Calculated properties

beta-silicon carbide, Bi substituting for Si, q = +1 by DFT-r2SCAN -> displacement of Bi from the lattice site 0.00 Å